First-principles data

Calculations on an adlayer of acac on Al/Cu-terminated η2-CuAl(001) (axes b < c < a) (1.48 nm² cell, acac: acetylacetonate) with r2SCAN+rVV10//rev-vdW-DF2 (remark: not checked against measurements) yield an average formation energy ΔE_form per adsorbed species at 0.7 adsorbates/nm², with gaseous CH4, H2O and H2 as references of 3.45 eV, an average formation energy ΔE_form per adsorbed species at 1.4 adsorbates/nm², with gaseous CH4, H2O and H2 as references of 3.48 eV, an average formation energy ΔE_form per adsorbed species at 2.0 adsorbates/nm², with gaseous CH4, H2O and H2 as references of 3.52 eV, an average formation energy ΔE_form per adsorbed species at 2.7 adsorbates/nm², with gaseous CH4, H2O and H2 as references of 3.56 eV, an average formation energy ΔE_form per adsorbed species at 3.4 adsorbates/nm², with gaseous CH4, H2O and H2 as references of 3.78 eV and an average formation energy ΔE_form per adsorbed species at 4.1 adsorbates/nm², with gaseous CH4, H2O and H2 as references of 4.17 eV.

With rev-vdW-DF2, we obtain for an adlayer of EtCp on Al-terminated NiAl(100) (1.49 nm² cell) (remark: not checked against measurements) an average formation energy per adsorbed species at 4.7 per square nanometre, relative to CH4 and H2 in the gas phase of 6.12 eV.

Calculations on Al(CH3)-covered Ir(100) (1.19 nm² cell) with optB88-vdW//rev-vdW-DF2 (remark: not checked against measurements; a forced packing, past saturation) yield an adsorbate formation energy averaged over the layer, 10.9 nm⁻², with chemical potentials set by Al(s), CH4(g) and H2(g) of -1.57 eV, an adsorbate formation energy averaged over the layer, 11.8 nm⁻², with chemical potentials set by Al(s), CH4(g) and H2(g) of -1.22 eV and an adsorbate formation energy averaged over the layer, 13.4 nm⁻², with chemical potentials set by Al(s), CH4(g) and H2(g) of -0.49 eV.

Calculations on an adlayer of PtCp on Pt(111) (1.69 nm² cell) with r2SCAN+rVV10//rev-vdW-DF2 (remark: not checked against measurements; lies above a mixture of thinner and denser layers in rev-vdW-DF2) yield an adsorbate formation energy averaged over the layer, 1.8 nm⁻², with chemical potentials set by Pt(s), CH4(g) and H2(g) of 5.71 eV and an adsorbate formation energy averaged over the layer, 3.0 nm⁻², with chemical potentials set by Pt(s), CH4(g) and H2(g) of 5.89 eV.

Calculations on an adlayer of atomic Ni on Ni/Si-terminated NiSi(010) (axes b < a < c) (1.16 nm² cell) with r2SCAN+rVV10//rev-vdW-DF2 (remark: not checked against measurements) yield a mean formation energy per adsorbate under Ni-rich conditions (μ_Ni of the bulk solid) at 0.9 nm⁻² of -0.46 eV.